First-principles data

InGaBi2 (C2/m, #12) by PET-MAD-S 1.6 (machine-learned potential) -> shear modulus (Hill average) 10.38 GPa, Young's modulus (Hill average) 28.46 GPa, Poisson's ratio (Hill average) 0.371, longitudinal speed of sound in a polycrystal 2.391 km/s, transverse speed of sound in a polycrystal 1.083 km/s, elastic Debye temperature 119.3 K